{"formula": "reaction Ir(C2H4)2(Cp)* → Ir(cyclo[CCHCHCHCH])(C2H4)2* + H* on Ir(100)", "xc": "harmonic transition-state theory on rev-vdW-DF2", "remark": "this method missed its lab check on barriers", "log10 of the forward rate constant in s⁻¹ (200 °C)": 7.8, "log10 of the forward rate constant in s⁻¹ (300 °C)": 8.6, "log10 of the forward rate constant in s⁻¹ (400 °C)": 9.2, "log10 of the reaction probability per collision from the gas (300 °C)": 0.0}
{"formula": "amorphous 2:3:1 indium-gallium-zinc oxide", "case": "O atom (bonded to 1 In and 2 Ga; 2.77 Å from the defect) at an O vacancy (charge 0; the missing O was bonded to 2 In and 2 Ga; nearest metals Ga at 1.6 Å, In at 2.0 Å, In at 2.2 Å, Ga at 2.2 Å and Zn at 3.5 Å)", "xc": "LAK on r²SCAN geometries", "remark": "such values missed their lab check; a learned potential made the glass", "quadrupole coupling C_Q of ¹⁷O [MHz]": 3.47}
{"formula": "unsupported (010) nanosheet comprising 6 cationic layers of orthorhombic Pca21-ZrO2", "case": "polar c axis, coverage of 2 NH3 per 27 Å² on each face", "xc": "LDA on r²SCAN+rVV10 geometries", "remark": "not checked against measurements; the bare film is only metastable", "energy change from the bare film (per NH3 taken up, negative if favorable) [eV]": -1.592}
{"formula": "Si3H8(ads) → SiH3SiH2SiH2(ads) + H(ads) on NbSi2(10-12) (Si termination, I precoverage 5.2 nm⁻²)", "case": "cell cross-section 1.53 nm^2", "xc": "harmonic transition-state theory on r²SCAN+rVV10//rev-vdW-DF2", "remark": "the same calculation in rev-vdW-DF2 missed its lab check on clean surfaces' barriers; an adsorbed state may be short-lived; the surface itself rearranges; the layer rearranges into a higher form than its reference, and a lower one may exist; no saddle, as the path falls straight to the products", "log10 of the forward rate constant in s⁻¹ (200 °C)": 11.1, "log10 of the forward rate constant in s⁻¹ (300 °C)": 11.1, "log10 of the forward rate constant in s⁻¹ (400 °C)": 11.1}
{"formula": "Ge dangling bond bonded to two Si atoms and one Ge atom near the interface between SiO2 and fully relaxed Si0.5Ge0.5(001)", "case": "0.5 Å into the Si0.5Ge0.5 from interface 2, total charge 0, reaction: Ge• + H2 → Ge-H + H", "xc": "r²SCAN+rVV10", "remark": "one path at one site in one model; the same calculation in HSE06 missed its lab check", "reaction energy from separated reactants to separated products [eV]": 1.31}
{"formula": "hydroxylated (101) face of α-cristobalite SiO2 with 4.9 OH nm⁻² present as single silanols", "case": "band of the Hf-O stretch of O bonded to Hf and Sn (one mode per cell) at the reacting site after the step Sn-O-H* + HfCl4 → Sn-O-HfCl3* + HCl (earlier: SnCl4 binds at O-H and loses Cl as HCl, then H2O replaces the grafted group's Cl with OH, releasing HCl (three times)), supercell cross-section 1.6 nm²", "xc": "GGA-PBEsol", "remark": "not checked against measurements; the product may have lower forms; less sure, as it couples to atoms that were held", "infrared intensity (per cell, field normal to the surface) [km/mol]": 30}
{"formula": "hydroxylated hexagonal La2O3(0001), with 10.0 OH per nm²", "case": "O atom (bonded to C, and to La of the surface; accepting an H bond from O) of intact adsorbed HCOOH, coverage 0.83 per nm²", "xc": "PBEsol ΔSCF on r²SCAN+rVV10 geometries", "remark": "its lab check passed, but had no case like this; one of several forms of this termination; the surface is metastable, as it has a lower form; the substrate's O line converged slowly; at best metastable, as a reacted form is lower; a bond of the surface opens; a little less sure, as it converged slowly", "core-level O 1s binding-energy shift (relative to the substrate's own line) [eV]": 2.20}
{"formula": "α-Al2O3", "sg": "R-3c", "case": "Cl on O's site next to La on Al's site, charge 0, spin 1/2, about C1 symmetry, nucleus: Cl with 3 Al at 2.13 to 2.25 Å and 1 La at 2.61 Å, part of the defect, 2.61 Å from the atom with the most spin", "xc": "HSE", "remark": "this charge is never the stable one; the sign means little, as η is near 1", "quadrupole coupling eQVzz/h of ³⁵Cl [MHz]": 16.4, "field-gradient asymmetry η": 0.96}
{"formula": "amorphous In-Zn oxide (In:Zn = 2:1)", "case": "Zn atom (bonded to 4 O; to 5 O without the defect; 3.30 Å from the defect) at interstitial H (charge -1; as H on metal; nearest metals In at 1.9 Å, In at 2.0 Å, In at 2.2 Å, In at 3.0 Å and Zn at 3.3 Å)", "xc": "HSE06 on r²SCAN geometries", "remark": "such values missed their lab check; a learned potential made the glass; usually not the lowest form at this charge; includes a lasting rearrangement of the glass", "quadrupole coupling C_Q of ⁶⁷Zn [MHz]": 18.4}
{"formula": "gas-phase ligand exchange Pt(acac)2 + Al(CH3)2Cl → Pt(acac)Cl + Al(acac)(CH3)2", "case": "acac: acetylacetonate", "xc": "ωB97X-D3(BJ)", "Pt-O distance (reacting bond in the first reactant) [Å]": 1.99, "Pt-O Mayer bond order (reacting bond in the first reactant)": 1.21, "Hirshfeld charge on the Pt in the first reactant [e]": 0.34, "Al-Cl distance (reacting bond in the second reactant) [Å]": 2.11, "Al-Cl Mayer bond order (reacting bond in the second reactant)": 1.14, "Hirshfeld charge on the Al in the second reactant [e]": 0.58}
{"formula": "InAl3As4", "sg": "P-43m", "case": "Li on Al's site, an ordered alloy, in the growth that favours it most, with chemical potentials relative to the elements of -1.14 eV for Li and -1.23 eV for Al", "xc": "r²SCAN with HSE06 band edges + a polaron self-interaction correction", "remark": "not converged with the cell's size; not checked against measurements", "formation energy with Fermi level at valence band top (charge -1) [eV]": 2.35}
{"formula": "sublimation Al2(C7H17N2O)2(Me)4(s) → Al2(C7H17N2O)2(Me)4(g) (C7H17N2O has SMILES CN(C)CC([O-])CN(C)C)", "case": "molecular crystal (P-1, 1 f.u. per primitive cell), hypothetical In-analogue packing, disordered crystal modelled with a single ordered arrangement", "xc": "rev-vdW-DF2", "remark": "this method missed its lab check on differences between like compounds; probably too high, as the crystal has no thermal expansion or disorder", "sublimation entropy at 298 K and 1 bar [J/(mol K)]": 265}
{"formula": "gaseous WCl5(SH)", "case": "name: pentachloro(sulfanyl)tungsten", "xc": "binary-encounter-Bethe (BEB) theory on G0W0 levels//ωB97X-D3(BJ)", "remark": "not checked against measurements", "peak total electron-impact ionization cross section [Å²]": 26.4, "electron energy at the peak of the ionization cross section [eV]": 67}
{"formula": "clean Ru(10-10)", "case": "etch step SF6(g) → 2 F (each on 2 Ru) + SF4 (on 1 Ru), where the SF4 is held only through its F, with no bond from its S to the surface (SF6 breaking its S-F bond), 0.92 nm^2 surface supercell", "xc": "RPBE//r²SCAN+rVV10", "remark": "not checked against measurements; its electronic state is in doubt; r2SCAN+rVV10's magnetism here may be an artefact", "adsorption energy before reaction (negative if bound) [eV]": 0.26, "reaction energy (from the separated reactants to the product) [eV]": -2.48}
{"formula": "hydroxylated bixbyite Y2O3(111), with 3.1 bridging OH per nm²", "case": "reaction O-Y(C5H5)2* + H2O → O-Y(C5H5)(OH)* + CpH (co-reactant's ligand exchange; following O-H* + YCp3 → O-Y(C5H5)2* + CpH; the grafted Y is bonded to one O and one OH of the surface), 1.94 nm² cell", "xc": "transition-state theory on rev-vdW-DF2//r²SCAN+rVV10", "remark": "r2SCAN+rVV10 missed its lab check on barriers; the barrier may be largely the molecule's release from another site", "log10 of the rate constant of crossing the barrier in s⁻¹ (from the adsorbed state, 400 °C)": 5.9}
{"formula": "silicon-rich hydrogenated amorphous silicon nitride (SiN:H) with 13% H (modelled as Si52N56H16)", "case": "one triplet O2 molecule, at one cell's lowest site, centred 2.36 Å from the nearest atom of the undisturbed glass, closest contact O to H 2.46 Å", "xc": "rev-vdW-DF2 on r²SCAN+rVV10 geometries", "remark": "not checked against measurements; the glass is a bond-switching model; the search can miss sites where the gas takes an electron or reacts", "solution energy (from the free gas, negative if bound) [eV]": -0.24}
{"formula": "heavily Tl-doped 4H-SiC (P6_3mc) with 6.25% substitution on the Si sublattice (3.0×10²¹ cm⁻³)", "case": "periodic neutral impurity centers of 3m symmetry, hexagonal site with a first shell of 4 C, pristine r2SCAN lattice vectors, non-SOC calculation", "xc": "LAK on r²SCAN geometries", "remark": "not checked against measurements; another form is close in energy, and other methods may prefer it; its carriers are neither clearly free nor bound; the conduction band edge is ill-defined", "shift on doping of the lowest level into which the conduction band edge splits (minority spin) [eV]": -0.095, "spectral weight of the lowest level into which the conduction band edge splits (minority spin) [%]": 21, "shift on doping of the second-lowest level into which the conduction band edge splits (minority spin) [eV]": 0.142, "spectral weight of the second-lowest level into which the conduction band edge splits (minority spin) [%]": 25, "shift on doping of the third-lowest level into which the conduction band edge splits (minority spin) [eV]": 0.548, "spectral weight of the third-lowest level into which the conduction band edge splits (minority spin) [%]": 32}
{"formula": "TiSi2(C54)(001), rearranged from the bare surface, at 0.6 adsorbed F per nm²", "case": "reaction HF(g) → F(surface) + 1/2 H2(g), 1.57 nm^2 surface supercell", "xc": "rev-vdW-DF2//r²SCAN+rVV10", "remark": "not checked against measurements; a rebuilt layer, which a real surface needn't reach", "mean reaction energy (from zero up to this coverage) [eV]": -1.70}
{"formula": "beta-Ga2O3", "case": "calcium–vacancy complex (Ca_Ga–V_Ga), on Ga bonded to 4 O at 1.84 Å on average and Ga bonded to 6 O at 2.00 Å on average, magnetization 2 μB per cell at charge 0 and 1 μB per cell at charge -1", "xc": "HISS", "remark": "the same atoms are lower as another defect; this method missed its lab check", "transition level above valence band (0/-1) [eV]": 2.35, "transition level below conduction band (0/-1) [eV]": 3.04}
{"formula": "C diffusion in bulk fcc Au", "xc": "RPBE", "remark": "the same calculation in r2SCAN missed its lab check", "migration barrier of the interstitial C [eV]": 0.49}
{"formula": "aqueous cleavage of the Si-H bond of Si(OSiH3)(SiH3)2-H (a cluster model of silicon's native oxide) by acid hydrolysis with H3O⁺", "case": "explicit solvation by 3 extra waters, 1 molar etchant, direct channel, not via an adduct", "xc": "ωB97M-V/SMD//B3LYP-D4", "remark": "this method missed its lab check; probably too high, as the hydronium must stay beside the bond", "electronic energy of the reactant complex relative to the separated reactants [kJ/mol]": -24.8, "electronic energy of the product complex relative to the separated reactants [kJ/mol]": -72.9}
{"formula": "third intermediate in the aqueous cleavage of the Si-N bond of Si(CH3)(NH2)2-NHSiH3 (a cluster model of SiCN) by two HF", "case": "3 further explicit waters, etchant at 1 mol/L, its parts already together, associative path; at this point: adduct", "xc": "B3LYP-D4/C-PCM", "Si-N distance (bond to the leaving group) [Å]": 1.832}
{"formula": "the aqueous cleavage of the Si-O bond of Si-OH at a bridgehead of the cage Si(OSiH2O)3SiH (a cluster model of SiO2) by OH⁻", "case": "3 further explicit waters, etchant at 1 mol/L, associative path", "xc": "r²SCAN-D4/SMD//B3LYP-D4", "remark": "this method missed its lab check; the change with temperature is unreliable", "log10 of the Eyring rate per bond in s⁻¹ (80 °C, 1 mol/L of etchant)": 3.0}
{"formula": "luzonite Ga3AlAs4", "sg": "P-43m", "case": "substitutional sodium on the aluminum site, ordered alloy", "xc": "r²SCAN with HSE06 band edges", "highest stable charge [e]": 0.00, "lowest stable charge [e]": -2}